## Ta$_5$Ru$_6$Cu (Immm, #71)
PET-OMat-S (machine-learned potential) results
shear modulus (Hill average): 68.71 GPa
Young's modulus (Hill average): 188.0 GPa
Poisson's ratio (Hill average): 0.368
longitudinal speed of sound in a polycrystal: 4.839 km/s
transverse speed of sound in a polycrystal: 2.210 km/s
elastic Debye temperature: 297.5 K